Simulation summary

| Compound | Symmetry | Case | Theory | Remark | Isotropic ¹¹⁵In hyperfine coupling a [MHz] | Axial ¹¹⁵In hyperfine coupling b (A∥ = a + 2b) [MHz] |
|---|---|---|---|---|---|---|
| bixbyite indium sesquioxide | No. 206 | substitutional iridium on the indium site, charge +1, spin 1/2, on the In site with 6 O at a mean 2.18 Å, about Ci symmetry, nucleus: In with 6 O at 2.11 to 2.22 Å, 3.83 Å from the atom with the most spin, mean of 4 alike | r2SCAN on HSE06 geometries | the isotropic part lacks core polarization | 10.1 | 1.23 |